DFT results

Task: estimate the DFT-r2SCAN result for the Te–N complex (Te_P–N_P) in gallium phosphide (GaP) (charge +1, atom: Te with 4 Ga at 2.63 to 2.67 Å, part of the defect).
Answer: ground-state Bader charge of Te -0.49 e